Computed values

crystal, symmetry, theory, mean atomic volume [A^3/atom]
Ag4Au3Ga, I4/mmm, r²SCAN+rVV10, 16.9
AuCdIn, F-43m, r²SCAN, 23.1